transition-state theory on optB88-vdW//r2SCAN+rVV10 gives the reaction MoO2Cl2 → MoO2Cl* + Cl* at a full inhibitor layer of tris(dimethylamino)(methyl)silane (bound by SiMe(NMe2)3 → SiC5H15N2* + C2H6N*; 1.3 per nm²), less one molecule per cell, on clean (110) surface of molybdenum (1.54 nm² cell, gas at 10 Pa) (remark: not checked against measurements; an upper limit; with estimated vibrations) a log10 of the net rate per site in s⁻¹, ignoring competing reactions (250 °C) of 4.2, a log10 of the net rate per site in s⁻¹, ignoring competing reactions (400 °C) of 4.2 and a log10 of the net rate per site in s⁻¹, ignoring competing reactions (550 °C) of 4.1.
transition-state theory on ωB97M-V//r2SCAN+rVV10 gives tetrakis(tert-butoxo)hafnium adsorbed on H-terminated 4H-SiC(0001) (one H per surface Si atom) (1.56 nm² cell) (remark: not checked against measurements; on the hexagonally stacked one of this polytype's two terraces) a log10 of the rate constant of molecular desorption in s⁻¹ (150 °C) of 9.5, a log10 of the rate constant of molecular desorption in s⁻¹ (250 °C) of 11.3 and a log10 of the rate constant of molecular desorption in s⁻¹ (350 °C) of 12.5.
transition-state theory on r2SCAN+rVV10 gives the reaction C4H9S* + H2 → BuSH + H* at a full inhibitor layer of butanethiol (bound by BuSH → C4H9S* + ½ H2; 6.1 per nm²) on clean (110) surface of tungsten (1.48 nm² cell, gas at 10 Pa) (remark: this method missed its lab check on layers' densities and losses; a higher saddle may lie on the way; a lower path may exist; the loss may only thin the layer) a log10 of the net rate per site in s⁻¹, ignoring competing reactions (150 °C) of -20.8, a log10 of the net rate per site in s⁻¹, ignoring competing reactions (250 °C) of -13.3, a log10 of the net rate per site in s⁻¹, ignoring competing reactions (350 °C) of -9.1 and a log10 of the net rate per site in s⁻¹, ignoring competing reactions (450 °C) of -6.7.
transition-state theory on r2SCAN+rVV10 predicts that the reaction Ru(dmpd)* + H2 → RuH(dmpd)* + H* (with that H on an atom that held the fragment) on amorphous TiO2 with 4.1 OH per nm², carrying the product of O-H* + Ru(dmpd)2 → O-Ru(dmpd)* + Hdmpd (1.46 nm² cell, gas at 10 Pa) (remark: not checked against measurements; one patch of a glass that a learned potential made; the precursor's own reaction is doubtful; the product can fall back, so it assumes a further step that takes 1 s) has a log10 of the net rate per site in s⁻¹, ignoring competing reactions (150 °C) of -4.4, a log10 of the net rate per site in s⁻¹, ignoring competing reactions (250 °C) of -5.6, a log10 of the net rate per site in s⁻¹, ignoring competing reactions (350 °C) of -6.4 and a log10 of the net rate per site in s⁻¹, ignoring competing reactions (450 °C) of -7.0.
r2SCAN+rVV10 gives the reaction Hf(NMe2)4 → Hf(NMe2)3* + NMe2* (Hf(NMe2)4 = tetrakis(dimethylamido)hafnium) at a full inhibitor layer of pyridine (bound by pyridine → C5H4N* + ½ H2; 4.2 per nm²) on clean (111) surface of platinum (1.67 nm² cell) (remark: not checked against measurements; from a constrained structure, not a true saddle) a transition-state energy (relative to the separated reactants) of 2.53 eV, an activation barrier (from the adsorbed state) of 3.24 eV and a shift of the transition-state energy by the inhibitor (inhibited less uninhibited surface, each at its best site) of 5.91 eV.
HSE06-D3(BJ)//r2SCAN+rVV10 gives the reaction Ru(EtCp)* + H2 → RuH* + EtCpH on amorphous MoO3 with 4.1 OH per nm² (a model of molybdenum's native oxide), carrying the product of O-H* + Ru(EtCp)(dmpd) → O-Ru(EtCp)* + Hdmpd (1.46 nm² cell) (remark: not checked against measurements; one patch of a glass that a learned potential made; the precursor's own reaction is doubtful) a reaction energy (from the separated reactants to the separated products) of 2.73 eV.
transition-state theory on optB88-vdW//r2SCAN+rVV10 predicts that the reaction Ru(EtCp)2 → Ru(EtCp)* + EtCp* (Ru(EtCp)2 = bis(ethylcyclopentadienyl)ruthenium) at a full inhibitor layer of butylphosphonic acid (bound by BuPO3H2 → PC4H10O3* + ½ H2; 5.4 per nm²) on clean (0001) surface of cobalt (1.47 nm² cell, gas at 10 Pa) (remark: not checked against measurements; a surface atom is drawn up, over an unknown barrier; from a constrained structure, not a true saddle; the top may be a constrained point on the way into the layer; with estimated vibrations) has a Arrhenius activation energy of the reaction from the adsorbed state (250 °C) of 4.83 eV, a log10 of the rate constant of the reaction from the adsorbed state in s⁻¹ (250 °C) of -33.4 and a log10 of the reaction probability per collision (250 °C) of -46.3.
transition-state theory on HSE06-D3(BJ)//r2SCAN+rVV10 gives trimethylgallium adsorbed on a full inhibitor layer of (dimethylamino)trimethylsilane (bound by SiMe3(NMe2) + H* → SiC3H9* + C2H7N; 2.5 per nm²) on amorphous HfO2 surface with an OH density of 6.7 nm⁻² (1.19 nm² cell, gas at 10 Pa) (remark: not checked against measurements; one patch of a glass that a learned potential made; with estimated vibrations) a log10 of the equilibrium fractional coverage by the intact molecule, ignoring reactions (250 °C) of -8.2.
transition-state theory on optB88-vdW//r2SCAN+rVV10 predicts that the reaction O-H* + Ru(tmm)(CO)3 → O-Ru(CO)3(tmm·H)* (Ru(tmm)(CO)3 = tricarbonyl(trimethylenemethane)ruthenium) at a full inhibitor layer of ethanol (bound by EtOH + OH* → C2H5O* + H2O; 5.7 per nm²), less one molecule per cell, on wurtzite CoO(0001) with 5.7 bridging OH per nm² (a model of native cobalt oxide) (1.40 nm² cell, gas at 10 Pa) (remark: not checked against measurements; a higher saddle may lie on the way; a product has no bond to the surface, and might desorb; a surface atom is drawn up, over an unknown barrier; from a constrained structure, not a true saddle; other bonds change too; the constraint may raise the top; the product can fall back, so it assumes a further step that takes 1 s; this method nearly closes the oxide's gap; with estimated vibrations) has a log10 of the net rate per site in s⁻¹, ignoring competing reactions (150 °C) of -27.2, a log10 of the net rate per site in s⁻¹, ignoring competing reactions (250 °C) of -24.1 and a log10 of the net rate per site in s⁻¹, ignoring competing reactions (350 °C) of -22.4.
transition-state theory on r2SCAN+rVV10 gives the reaction Hf(NMe2)4 → Hf(NMe2)3* + NMe2* (Hf(NMe2)4 = tetrakis(dimethylamido)hafnium) at a full inhibitor layer of (dimethylamino)trimethylsilane (bound by SiMe3(NMe2) + H* → SiC3H9* + C2H7N; 2.8 per nm²) on hydroxylated wurtzite ZnO(0001) (5.6 bridging OH/nm²) (1.44 nm² cell, gas at 10 Pa) (remark: not checked against measurements; an unconfirmed saddle; in the adsorbed product the ligand only bridges to the surface; the polar slab has an unscreened field; with estimated vibrations) a log10 of the reverse rate constant in s⁻¹ (250 °C) of 2.2.
optB88-vdW//r2SCAN+rVV10 gives MoCl5 adsorbed on a full inhibitor layer of ethanethiol (bound by EtSH → C2H5S* + ½ H2; 5.0 per nm²), less one molecule per cell, on bare TiN(100) slab (1.78 nm² cell) (remark: not checked against measurements) a molecular adsorption energy (negative if bound) of -3.32 eV.
transition-state theory on r2SCAN+rVV10 gives HfCl4 adsorbed on a full inhibitor layer of aniline (bound by aniline → C6H6N* + ½ H2; 3.0 per nm²) on clean (111) surface of rhodium (0.99 nm² cell, gas at 10 Pa) (remark: not checked against measurements; r2SCAN+rVV10's magnetism here may be an artefact; with estimated vibrations) a log10 of the equilibrium fractional coverage by the intact molecule, ignoring reactions (250 °C) of -3.7.
r2SCAN+rVV10 gives the reaction MoOCl3* + H2 → MoHOCl2* + HCl on amorphous Ta2O5 with 4.7 OH per nm² plus the O-MoOCl3* groups left by O-H* + MoOCl4 → O-MoOCl3* + HCl (1.27 nm² cell) (remark: one patch of a glass that a learned potential made; the precursor's own reaction is doubtful; the slab has a lower form) a length of the new Mo-H bond in the product of 1.70 Å.
optB88-vdW//r2SCAN+rVV10 predicts that tricarbonyl(trimethylenemethane)ruthenium adsorbed on a full inhibitor layer of butanoic acid (bound by nPrCOOH → C4H7O2* + ½ H2; 6.3 per nm²) on clean (0001) surface of ruthenium (1.57 nm² cell) (remark: not checked against measurements) has a molecular adsorption energy (negative if bound) of -0.46 eV.
rev-vdW-DF2//r2SCAN+rVV10 gives the reaction O-[C3H9Si]* + ZrCp(NMe2)3 → O-Zr(C5H5)(NMe2)2* + [C3H9Si]NMe2 (ZrCp(NMe2)3 = (cyclopentadienyl)tris(dimethylamido)zirconium) at a full inhibitor layer of (dimethylamino)trimethylsilane (bound by SiMe3(NMe2) + H* → SiC3H9* + C2H7N; 2.8 per nm²), less one molecule per cell, on amorphous SiO2 surface with an OH density of 4.1 nm⁻² (1.45 nm² cell) (remark: not checked against measurements; a higher saddle may lie on the way; from a constrained structure, not a true saddle; one patch of a glass that a learned potential made; the slab has a lower form) a transition-state energy (relative to the separated reactants) of 2.20 eV and an activation barrier (from the adsorbed state) of 2.89 eV.
transition-state theory on rev-vdW-DF2//r2SCAN+rVV10 predicts that the reaction NH2* + ethanedithiol → C2H5S2* + NH3 (ethanedithiol = 1,2-ethanedithiol) on amorphous Si3N4 surface with 4.3 NH2 nm⁻² and 4.3 NH nm⁻² (1.16 nm² cell, gas at 10 Pa) (remark: this method missed its lab check on sticking probabilities; its edge-sharing tetrahedra may be unusually reactive; one patch of a glass that a learned potential made; the saddle covers only part of the step; the slab has a lower form) has a log10 of the reverse rate constant in s⁻¹ (250 °C) of 2.8.